Computed values

According to r2SCAN, the (110) surface plane of Mn2FeGe (space group No. 216) (terminated by Mn2FeGe over Mn2FeGe) has a tensile surface stress τ averaged over in-plane directions of 1.2 N/m.
According to r2SCAN, the (01-12) surface of CaGa2As2 (space group R-3m) (ending in half a plane of Ca over Ga) has a tensile surface stress τ averaged over in-plane directions of 1.1 N/m.
According to r2SCAN, the (311) surface plane of C15 TaV2 (terminated by a half layer of V over Ta) has a tensile surface stress τ averaged over in-plane directions of 3.1 N/m.
According to r2SCAN, the (001) surface plane of TeOF2 (space group No. 4) (terminated by F over Te) has a tensile surface stress τ averaged over in-plane directions of 0.0 N/m.